Simulation summary

| Formula | Symmetry | System | Theory | Remark | Result |
|---|---|---|---|---|---|
| clean (010) face of orthorhombic NiSi (Pnma, shortest axis b) | - | surface Ni atom (bonded to 4 Si, and to Cl of the adsorbate; 0.2 Å above the adsorbate-free surface's top heavy atom) beside intact adsorbed SiMe3Cl, at a coverage of 0.89/nm² | RPBE ΔSCF on r2SCAN+rVV10 geometries | its lab check passed, but had no case like this; the thin slab distorts; the surface is metastable, as it has a lower form; at best metastable, as a reacted form is lower | core-level Ni 2p3/2 binding-energy shift (relative to the substrate's own line) -0.87 eV |
| ZnInGaO₄ (indium gallium zinc oxide) | R3m | boron-on-zinc substitution, ordered structure, +1 charge state, defect concentration 1×10²⁰ cm⁻³, electron-phonon scattering neglected | PBEsol (partly with r2SCAN force constants) + T-matrix and Boltzmann transport | the same calculation in r2SCAN missed its lab check on dopants that give free carriers; the defect's scattering is probably a little low; the real, disordered material conducts heat much less well | mean phonon-defect scattering rate from the force-constant change alone (0.5 THz) 0.027 ns⁻¹; mean phonon-defect scattering rate from the force-constant change alone (1 THz) 0.52 ns⁻¹; mean phonon-defect scattering rate from the force-constant change alone (1.5 THz) 4.1 ns⁻¹; mean phonon-defect scattering rate from the force-constant change alone (2 THz) 46 ns⁻¹; mean phonon-defect scattering rate from the force-constant change alone (3 THz) 65 ns⁻¹; mean phonon-defect scattering rate from the force-constant change alone (4 THz) 93 ns⁻¹ |
| bare, unpassivated (101) surface of the anatase polymorph of TiO2 | - | surface Ti atom (bonded to 7 O; 1.4 Å below the adsorbate-free surface's top heavy atom) beside reacted F2 (split into 2 × F (on Ti)), at a coverage of 0.86/nm² | r2SCAN on r2SCAN+rVV10 geometries | other products may be lower | Bader charge of Ti (ground state) 2.28 e; Bader charge of Ti (with the core hole, counting its charge) 2.07 e |
| polar Pca2₁ orthorhombic Hf0.5Zr0.5O2 | - | (001) film with ε_xx = ε_yy = -3% in the film plane, one Hf16Zr16O64 SQS supercell, homogeneous reversal, former spacer layers carrying the polarization afterwards and former polar layers acting as spacers | r2SCAN+rVV10 | - | volume per cation site (at the transition state) 32.16 Å³; calculated band gap (at the transition state) 4.77 eV |
| amorphous In-Ga-O with In:Ga = 2:1 | - | O atom (bonded to 3 In at 2.08 to 2.10 Å), no defects, quench #1 | LAK on r2SCAN geometries | such values missed their lab check; a learned potential made the glass | quadrupole coupling C_Q of ¹⁷O 4.58 MHz |
| substitutional fluorine impurity (F_O) in amorphous In-Ga-Zn-O of composition In:Ga:Zn = 2:2:1 | - | averaged across sites, E_F at the CBM, relative to half the F2 and half the O2 energies | DFT-r2SCAN | a learned potential made the glass; not checked against measurements; some sites trap no further electrons | formation energy (charge +1) -1.19 eV |
| amorphous Si3N4 | - | reaction Si-N + HCl → Si-Cl + H-N of one molecule with one Si-N bond, at one 1.65 Å bond picked as typical, with the attacked Si bonded to 4 N, and the leaving N to 2 Si at an angle of 129° to the bond, in the product | r2SCAN+rVV10 | a learned potential made the glass; other bonds change too; the molecule splits at another bond first; the attacked bond doesn't fully break | Bader charge of the attacked Si 3.13 e; Bader charge of the leaving N -1.98 e; Bader charge of the molecule's Cl -0.81 e; Bader charge of the transferred H 0.42 e |
| intermediate in the aqueous cleavage of the Si-O bond of Si(OSiH3)2(OH)-OSiH3 (a cluster model of SiO2) by water (helped by HF) | - | 3 further explicit waters, etchant at 1 mol/L, associative path; at this point: adduct | ωB97M-V/SMD//B3LYP-D4 | - | Si-O Wiberg bond order (bond to the leaving group) 0.68; intrinsic atomic orbital charge on the central Si 1.88 e; intrinsic atomic orbital charge on the leaving O -1.01 e |
| the Si adatom on Ca/Si-terminated CrB-type CaSi(001) | - | ideal cut | RPBE + transition-state theory with r2SCAN vibrations | the same calculation in r2SCAN missed its lab check on pure metals' adatoms; a lower path may exist; this ideal face wouldn't be stable in equilibrium | log10 of the defect's own diffusion coefficient in cm²/s at 300 °C (across [100]) -14.3 |
| gaseous CH2Cl2 | - | name: dichloromethane | PBE0-D3(BJ)//ωB97X-D3(BJ) | not checked against measurements | adiabatic electron affinity (the anion is in loosely held pieces) 0.62 eV; anion vertical detachment energy (the anion is in loosely held pieces) 3.72 eV |
| AlN(10-10), with one F on each top Al and one H on each top N, after adsorbing 4.3 HF per nm² | - | surface unit cell of 0.93 nm² | r2SCAN+rVV10 | a rebuilt layer, which a real surface needn't reach | highest occupied level of the slab's upper half (relative to vacuum) -6.91 eV; lowest unoccupied level of the slab's upper half (relative to vacuum) -2.50 eV |
| bare C54-TiSi2(001) | - | Si atom (in H7NSi3; bonded to 3 H and N, and to Ti of the surface) of reacted trisilylamine (split into H8NSi3 (on Si and Ti) and H (on Si and Ti)), coverage 0.64 per nm² | r2SCAN ΔSCF on r2SCAN+rVV10 geometries | its lab check passed, but had no case like this; the thin slab distorts; the surface is metastable, as it has a lower form; other products may be lower | core-level Si 2p3/2 binding energy (from the Fermi level, calibrated to one measured line) 101.32 eV; core-level Si 2p3/2 binding-energy shift (relative to the substrate's own line) 2.34 eV; initial-state part of the Si 2p3/2 shift (relative to the substrate's own line) 1.07 eV; final-state (screening) part of the Si 2p3/2 shift (relative to the substrate's own line) 1.27 eV |